Calculated properties

Calculations on a two-dimensional (2D) nanosheet of Bi2Te2S (uniaxial Δa/a0 = +1.2%, with a the shortest lattice vector) with DFT (PBE) yield an ionization potential of 5.49 eV. Calculations on double perovskite strontium magnesium tungstate (I4/m) (+0.8% strain applied along the [001] axis) with DFT (PBE) yield an average electron effective mass of 1.30 mₑ.